gas-phase ligand transfer BCl3 + Si(CH3)3N(CH3)2 → BCl2N(CH3)2 + SiCl(CH3)3; ωB97X-D3(BJ); B-Cl distance (reacting bond in the first reactant) 1.74 Å; B-Cl Mayer bond order (reacting bond in the first reactant) 1.33; Hirshfeld charge on the B in the first reactant 0.16 e; Si-N distance (reacting bond in the second reactant) 1.74 Å; Si-N Mayer bond order (reacting bond in the second reactant) 1.07; Hirshfeld charge on the Si in the second reactant 0.41 e
BCl(OCH3)2 + CH3OH → B(OCH3)3 + HCl protolysis transition state in the gas phase, singlet-state reaction; ωB97X-D3(BJ); B-Cl distance (breaking bond) 2.38 Å; B-Cl Mayer bond order (breaking bond) 0.51; H-O distance (breaking bond) 1.05 Å; H-O Mayer bond order (breaking bond) 0.69; B-O distance (forming bond) 1.54 Å; B-O Mayer bond order (forming bond) 0.81
the transition state of the gas-phase abstraction BCl3 + GeH3 → BCl2 + GeH3Cl, doublet path; ωB97X-D3(BJ); B-Cl distance (breaking bond) 2.30 Å; B-Cl Mayer bond order (breaking bond) 0.44; Ge-Cl distance (forming bond) 2.23 Å; Ge-Cl Mayer bond order (forming bond) 0.78